Calculated properties

Within r²SCAN+rVV10, Ti3Zn2Ga [Cmmm] (remark: the crystal is unstable) is found to have a −ΔE_rxn for F2 uptake of 10.17 eV per molecule.
Ti2TaMo2 [I4/mmm] was studied in r²SCAN+rVV10 (remark: the crystal is unstable), where its −ΔE_rxn for F2 uptake equals 10.32 eV per molecule.
Ti5ZnSb2 [I4/mcm] was studied in r²SCAN+rVV10, where its −ΔE_rxn for F2 uptake equals 9.62 eV per molecule.
Within r²SCAN, Hf2CoAl8 [P4/mmm] is found to have a −ΔE_rxn for F2 uptake of 10.20 eV per molecule and a relative mass taken up as F2 in the first step of 13.5 %.